crystal & space group & method & result \\
\hline
K$_{2}$PuTe$_{6}$Th$_{2}$ & C2/m, monoclinic & r2SCAN+rVV10 & resistivity–mean free path product along the worst axis 337 ×10⁻¹⁶ Ω m²; degree of spin polarization of the current 96 % \\
Bi$_{2}$SbSc$_{4}$Se & P2/m, monoclinic & r2SCAN+rVV10 & resistivity–mean free path product along the worst axis 26.6 ×10⁻¹⁶ Ω m² \\
Ba$_{3}$In$_{8}$Mg$_{3}$ & Immm, orthorhombic & r2SCAN & resistivity–mean free path product along the worst axis 46.5 ×10⁻¹⁶ Ω m² \\
AuCu$_{4}$Ga & Pmmn, orthorhombic & r2SCAN & resistivity–mean free path product along the worst axis 9.43 ×10⁻¹⁶ Ω m² \\
Cu$_{9}$LaSi$_{4}$ & I4/mcm, tetragonal & r2SCAN & resistivity–mean free path product along the worst axis 35.7 ×10⁻¹⁶ Ω m² \\
Mg$_{8}$Pt$_{2}$Ru & Immm, orthorhombic & r2SCAN & resistivity–mean free path product along the worst axis 26.2 ×10⁻¹⁶ Ω m² \\
FIrO$_{2}$ & Cc, monoclinic & r2SCAN & resistivity–mean free path product along the worst axis 418 ×10⁻¹⁶ Ω m² \\
Ga$_{2}$NiPd$_{4}$Zn & P4/mmm, tetragonal & r2SCAN & resistivity–mean free path product along the worst axis 16.6 ×10⁻¹⁶ Ω m²; degree of spin polarization of the current 18 % \\
Ag$_{3}$ScY$_{2}$ & P4/mmm, tetragonal & r2SCAN & resistivity–mean free path product along the worst axis 15.0 ×10⁻¹⁶ Ω m² \\
PdPt$_{2}$Zn$_{4}$ & I4/mmm, tetragonal & r2SCAN & resistivity–mean free path product along the worst axis 32.1 ×10⁻¹⁶ Ω m² \\
C$_{6}$Mn$_{21}$Si$_{2}$ & R3, rhombohedral & r2SCAN & resistivity–mean free path product along the worst axis 48.0 ×10⁻¹⁶ Ω m²; degree of spin polarization of the current 11 % \\
Au$_{5}$Pd$_{5}$Zn$_{2}$ & C2/m, monoclinic & r2SCAN & resistivity–mean free path product along the worst axis 13.4 ×10⁻¹⁶ Ω m² \\